First-principles data

At the r2SCAN meta-GGA level, monoclinic Cu2SO3 in P21/c (-0.8% biaxial strain in the (010) plane) shows a strong optical absorption onset E_onset at 10 μm⁻¹ of 2.481 eV, a reflectance at 589 nm of 21.15 %, a refractive index at 589 nm of 2.690, an optical constant k at λ = 589 nm of 0.175, a refractive index at 193 nm of 1.768 and an optical constant k at λ = 193 nm of 0.809.
According to HSE03, monoclinic W2Al2O7 in C2/m (at 2.5 GPa) (remark: doubtful: the cell's symmetry or starting geometry may have kept it from a lower structure) has an electronic density of states near the Fermi level (within about 0.4 eV) of 0.153 states/eV per atom.
At the DFT (PBEsol) level, cubic GaPdRhNi in F-43m (+2% biaxial strain in the (001) plane, other dimensions held) shows an electronic density of states near the Fermi level (within about 0.2 eV) of 1.169 states/eV per atom, an average Fermi velocity of 1.655 10⁵ m/s, a spin polarization near the Fermi level of -65.99 %, a highest spin magnetic moment among all atomic sites of 0.586 μB, a magnetocrystalline anisotropy per atom (positive favours an easy axis over an easy plane) of -0.005 meV/atom and a K_MCA (> 0 for an easy axis) of -0.060 MJ/m³.
At the HSE06 hybrid DFT level, tetragonal VHfSi in P4/nmm shows an electronic density of states near the Fermi level (within about 0.2 eV) of 0.283 states/eV per atom.
At the PBEsol+DMFT level, rhombohedral Sn2Fe3 in R-3m (at 3 GPa) shows a largest paramagnetic-state d-shell local moment at long times of 1.420 μB, a largest unscreened (instantaneous) d-shell local moment of 2.133 μB and an effective mass enhancement of 3.456.
At the EAM (force field) level, tetragonal Ag6Ni in I4/mmm shows a B0 of 108 GPa.
At the HSE06 hybrid DFT level, Sc2In2As3F3 in C2 (on the lattice of Sc2In2P3F3) shows a strong optical absorption onset E_onset at 10 μm⁻¹ of 1.806 eV, a reflectance at 589 nm of 35.18 %, a refractive index at 589 nm of 3.751, an optical constant k at λ = 589 nm of 0.759, a refractive index at 193 nm of 1.435 and an optical constant k at λ = 193 nm of 1.609.
At the DFT (PBEsol) level, alpha-MoNiO4 in C2/m (+1.6% biaxial strain in the (100) plane) shows a magnetic moment of 0.33 μB/atom.
At the HSE06 hybrid DFT level, cubic Mn6LuSe8 in Fm-3m (remark: not the ground state) shows a magnetic moment of 1.93 μB/atom.
According to HSE06+D3, trigonal Sn2TiZr2Se10 in P3m1 has a mean atomic volume of 25.5 A^3/atom.
At the SevenNet-l3i5 (machine-learned potential) level, orthorhombic Ni3Ta in Pmmn (+1% uniaxial strain along [100]) shows a strain energy Es of 0.696 meV/atom and a σ (uniaxial, tension positive) of 1.845 GPa.
According to rev-vdW-DF2, monoclinic BiLiO2 in P21/m has a CBM effective mass of 0.70 m₀.
According to DFT (PBEsol), Co6AgRu2Al6 in Fmmm has an electronic density of states near the Fermi level (within about 0.4 eV) of 0.753 states/eV per atom, a spin polarization near the Fermi level of -55.25 % and a highest spin magnetic moment among all atomic sites of 1.312 μB.
At the HSE06+D3(BJ) level, trigonal VTi2S2Se4 in P3m1 (on the lattice of Nb2VS2Se4) shows a magnetic moment of 0.11 μB/atom.
At the r2SCAN meta-GGA level, monoclinic NiSi2P3 in Cm shows a mean atomic volume of 17.1 A^3/atom.
According to AM05, PdNi2Zn in P4/mmm has an electronic density of states near the Fermi level (within about 0.2 eV) of 1.071 states/eV per atom, an average Fermi velocity of 2.688 10⁵ m/s, a spin polarization near the Fermi level of -44.35 % and a highest spin magnetic moment among all atomic sites of 0.497 μB.
At the optB88-vdW level, monoclinic Al2WTi2 in C2/m (+2.4% biaxial strain in the (001) plane, other dimensions held) shows an electronic density of states near the Fermi level (within about 0.2 eV) of 0.786 states/eV per atom.
According to r2SCAN meta-GGA, NbIr in P4/mmm (+2% uniaxial strain along [001]) (remark: doubtful: two programs disagree under PBEsol) has a refractive index at 589 nm of 4.431 and an optical constant k at λ = 589 nm of 3.264.
According to HSE06 hybrid DFT, orthorhombic MgCd3S2Se2 in Cmmm (+0.5% uniaxial strain along [010]) has a calculated direct band gap of 0.558 eV.
At the HSE06 hybrid DFT level, Cs4KCuO2Se in P4/mmm shows a calculated bandgap energy of 2.07 eV.
According to SCAN, tetragonal Al3CoCu2 in P4/mmm has a magnetic moment of 0.13 μB/atom.
At the HSE06 hybrid DFT level, tetragonal Zn2HgMgS4 in I-42m shows a calculated bandgap energy of 2.69 eV.
At the MS1 level, orthorhombic V2Hf2SiGe in Cmmm shows an electronic density of states near the Fermi level (within about 0.4 eV) of 0.529 states/eV per atom.
According to DFT (PBEsol), tetragonal HfBa2O4 in I4/mmm (+1% biaxial strain in the (110) plane) has a static dielectric constant of 34.1.